Calculated properties

With r2SCAN+U+rVV10, we obtain for Na3MoO4 (space group Pmn2_1) a ρ_calc of 3.39 g/cm^3 and a formation energy ΔEcp relative to the most competing phases of 72 meV/atom. Calculations on ordered InAs0.25P0.75 (space group Amm2) with r2SCAN+rVV10 yield a rigidity modulus of 32 GPa and a Young's modulus of elasticity of 84 GPa. Calculations on a (112)-oriented surface of Fe3Co4Al (space group P4/mmm) with DFT (r2SCAN) yield a WF of 4.86 eV. Calculations on Sc3AsSe3 (space group I4_132) (nonmagnetic calculation) with r2SCAN+rVV10 yield a ρ_calc of 4.62 g/cm^3 and an E_coh per atom of 5.26 eV per atom. Calculations on Ruddlesden–Popper Sr3Ti2O7 (space group I4/mmm) with r2SCAN+U+rVV10 yield a ρ_calc of 5.08 g/cm^3 and a formation energy ΔEcp relative to the most competing phases of -2 meV/atom. Calculations on a (331)-oriented surface of Fe2ReAl (space group Fm-3m) with DFT (r2SCAN) yield a WF of 4.52 eV. Calculations on NaSrVO4 (space group Cmcm) with DFT (r2SCAN) yield a ρ_calc of 3.50 g/cm^3, a formation energy ΔEcp relative to the most competing phases of 28 meV/atom and an E_coh per atom of 5.51 eV per atom. Calculations on V2SnC MAX phase with DFT (r2SCAN) yield a rigidity modulus of 80 GPa and a Young's modulus of elasticity of 201 GPa. With r2SCAN+U+rVV10, we obtain for Co2P3O10 (space group P-1) a V/N of 12.3 Å³ per atom. Calculations on the (201) surface of Ti3Si2 (space group P4/mbm) with DFT (r2SCAN) yield a WF of 4.34 eV. Calculations on thortveitite-type indium digermanate with DFT (r2SCAN) yield a ρ_calc of 5.64 g/cm^3, a formation energy ΔEcp relative to the most competing phases of 12 meV/atom and an E_coh per atom of 4.75 eV per atom. With hybrid DFT (HSE06), we obtain for CdSc2O4 (space group Fd-3m) a theoretical band-gap energy of 4.49 eV.